Simulation summary

According to r2SCAN+rVV10, MoO2Cl2 on bare CoSi2(111) terminated by a Si-Co-Si trilayer (molecular adsorption, coverage 0.91 nm⁻²) (remark: partly dissociated, with a bond stretched by over 18%) has a shortest bond from adsorbate Mo to surface Co of 2.51 Å, a shortest bond from adsorbate Mo to surface Si of 2.53 Å, a shortest bond from adsorbate Cl to surface Si of 2.15 Å, a shortest bond from adsorbate O to surface Co of 1.98 Å, a shortest bond from adsorbate O to surface Si of 1.67 Å and a largest change in Mo-Cl bond length on adsorption of 0.534 Å.